Calculated properties

monoclinic Cs3LaPm2S6 (C2/m)
functional: r²SCAN+rVV10 shifted to the HSE06 gap
remark: 4f levels left out
onset of direct absorption at 1 per μm: 3.44 eV
calculated onset above band gap: 0.33 eV
onset of direct absorption at 10 per μm: 3.62 eV
direct absorption at 589 nm: 0.00 per μm
efficiency of an ideal solar cell 0.5 μm thick by direct absorption: 1.4 %

trigonal Cs3RbCr2O8 (P-3m1)
functional: r²SCAN
nearest neighbours (Cr–O): 1.62 Å
nearest neighbours (Rb–O): 2.79 Å
nearest neighbours (Cs–O): 2.93 Å

orthorhombic FrNiPdF5 (Imma)
functional: r²SCAN+U shifted to the HSE06 gap
refractive index at 589 nm (along a): 1.64
refractive index at 589 nm (along b): 1.69
refractive index at 589 nm (along c): 1.70

cubic NaZn13 (Fm-3c)
functional: r²SCAN
states at the Fermi level: 0.11 per eV per atom